Task: estimate the r2SCAN+rVV10 result for the etch step (*N)ZrF3 + HF(g) → *NH + ZrF4(g) (HF breaking the last Zr-N back bond; once the site has reacted with 2 HF; Zr in place of the reacting Si atom; the site also has a dative bond to *NH2) on β-Si3N4(0001) with NH2 and NH coverages of 6.0 and 6.0 nm⁻² (1.50 nm² slab model).
Answer: length of the newly formed N–H bond in the product 1.01 Å